DFT results

* MgPb3Se2Te2 (R3m), neutral Pb-on-Te antisite (next to 6 Pb), 32-atom cell, from the pure elements: MACE-MPA-0 (machine-learned potential) formation energy 1.94 eV